Ru3Ta in I4/mmm, No. 139 was studied in r²SCAN, where its ε2 at 3 eV excluding the intraband (Drude) term equals 27 and its ε2 at 5 eV excluding the intraband (Drude) term equals 13.
ReBa2H7 in Fmm2, No. 42 was studied in r²SCAN, where its magnitude of e²qQ/h at the Re site equals 361 MHz and its highest nuclear quadrupole resonance frequency of rhenium equals 107 MHz.
Within r2SCAN+rVV10, RhSiTe3 in R-3, No. 148 is found to have an average Bader charge of Rh of -0.11 e, an average Bader charge of Si of 0.51 e and an average Bader charge of Te of -0.13 e.
Ga4PtPd3La2 in P-4m2, No. 115 was studied in r²SCAN, where its bare plasma frequency ωpl equals 4.28 eV, its rms band velocity at the Fermi level equals 4.55 ×10⁵ m/s, its product of resistivity and mean free path equals 13.1 ×10⁻¹⁶ Ω m², its minimum plasma energy ħω_p equals 2.82 eV, its largest principal plasma frequency equals 4.85 eV and its resistivity–mean free path product along the best axis equals 10.1 ×10⁻¹⁶ Ω m².
Within r2SCAN+U+rVV10, CoF3 in C2/m, No. 12 is found to have a minimum Co–F interatomic distance of 1.85 Å.
InScAg2S4 in I-4, No. 82 was studied in r²SCAN, where its bulk modulus B0 equals 59 GPa.
Within r²SCAN, CoAcIO6 in P312, No. 149 is found to have a V/N of 14 A^3/atom.
YCaIO6 in P-31c, No. 163 was studied in HSE, where its calculated Eg equals 4.7 eV.
Within r2SCAN+U+rVV10, SnMnAg2Cl6 in R-3, No. 148 is found to have a density-of-states mass of conduction electrons of 0.85 mₑ, an effective density of states in the conduction band at 300 K of 2e+19 cm⁻³, a CB1–CB2 separation within the CBM spin channel of 0.28 eV, an effective mass (holes) of 3.4 mₑ, a hole DOS effective mass of 4.1 mₑ and an effective density of states in the valence band at 300 K of 2.1e+20 cm⁻³.
Within r²SCAN, La2Ir4GeP3 in P-4m2 is found to have an ε2 at 0.5 eV excluding the intraband (Drude) term of 39, an ε2 at 0.75 eV excluding the intraband (Drude) term of 22, an ε2 at 1 eV excluding the intraband (Drude) term of 18, an ε2 at 1.25 eV excluding the intraband (Drude) term of 24, an ε2 at 1.5 eV excluding the intraband (Drude) term of 21 and an ε2 at 2 eV excluding the intraband (Drude) term of 14.
MgTaPt2 in P4/mmm was studied in r²SCAN, where its heat of formation equals -0.8 eV per atom.
Within HSE, K2CeAcSe4 in P2/m is found to have a calculated minimum vertical gap between the valence and conduction bands of 3.14 eV.
Within r²SCAN, RhRu3Hf4 in I4/mmm, No. 139 is found to have an unscreened Drude plasma energy of 4.24 eV, a smallest principal Drude plasma energy ħω_p of 3.78 eV, a lowest-energy plasmon of 12.59 eV, a percentage of solar radiation absorbed by an opaque slab of 46 %, a daylight transmittance of a 10 nm film of 29 % and a width of the photon-energy range with hyperbolic dispersion of 0.00 eV.
Within r²SCAN, NiCo3Sc2 in R-3m, No. 166 is found to have a relative change in magnetic moment per unit volumetric strain, (dM/M)/(dV/V) of 1.14 and a bulk modulus of elasticity of 139 GPa.
RhOsGdSi2 in I-4m2, No. 119 was studied in HSE, where its calculated Eg equals 0.0 eV.
IrRuSrAs2 in I-4m2, No. 119 was studied in r²SCAN, where its mean ε2 over 800–2500 nm (interband only, no Drude term) equals 12.